compound  symmetry  system  functional  remark  result
CdScS2Cl  P2/m, no. 10  -  WC  -  mean electron mass 0.27 electron masses
W2Se3S  -  nanosheet, +2.4% biaxial strain in its plane  PBEsol  doubtful  electron affinity 3.92 eV